Within B3PW91, Hf₄TiSSe₉ [No. 8] is found to have a calculated smallest direct gap of 1.326 eV.
Within DFT-HSE06, Ca4Zn2As2BiSb [Cm] is found to have a calculated smallest direct gap of 0.958 eV.
Within DFT-HSE06, 4H-germanium (uniaxially strained by +2% along [0001]) is found to have a calculated smallest direct gap of 0.369 eV.
Sr₂Cu₂O₅ [No. 55] (+2.4% [100] uniaxial strain, lateral dimensions fixed) was studied in HSEsol (remark: doubtful), where its calculated smallest direct gap equals 0.770 eV.
InAlS₂ [No. 15] was studied in MGGAC, where its calculated smallest direct gap equals 0.715 eV.
MgTiCl₆ [No. 148] was studied in DFT-HSE06, where its calculated smallest direct gap equals 3.280 eV, its shear modulus (Hill average) equals 20.11 GPa, its Young's modulus (Hill average) equals 46.82 GPa, its elastic constant C11 equals 42.69 GPa, its elastic constant C12 equals 2.54 GPa and its elastic constant C13 equals 16.49 GPa.
Within r²SCAN+rVV10, Ga₃AlSe₃S [No. 156] (at 4.5 GPa) is found to have a calculated smallest direct gap of 1.864 eV.
Within mTASK, Ba₄Al₂Ge₂AsP [No. 6] is found to have a calculated smallest direct gap of 1.146 eV.
Mg₃Cd₂S₅ [No. 160] was studied in r²SCAN+rVV10, where its calculated smallest direct gap equals 2.187 eV.
Within DFT-r2SCAN, Sn₃Si₃N₈ [No. 5] (uniaxially strained by +0.5% along [001]) is found to have a calculated smallest direct gap of 1.919 eV.
AgAsF₄ [No. 31] was studied in PBE0@PBE, where its calculated smallest direct gap equals 5.092 eV.
Within evGW@r²SCAN, C₁₀H₁₂N₂ [No. 9] (at 2 GPa) is found to have a calculated smallest direct gap of 5.569 eV.
Mo₃WSe₁₂ [No. 8] was studied in r²SCAN+rVV10, where its calculated smallest direct gap equals 0.384 eV.
Within r²SCAN+rVV10, α-AgSbS2 [C2/c] is found to have a calculated smallest direct gap of 1.725 eV. Experiment gives it a band gap of 1.7 eV (miargyrite).
Ba₂MgSeO₆ [No. 225] was studied in vdW-DF-cx, where its calculated smallest direct gap equals 0.704 eV.
CuCNSe [No. 186] (in the CuCNS lattice) was studied in TPSSh, where its calculated smallest direct gap equals 2.914 eV and its median energy of the optical transitions equals 6.314 eV.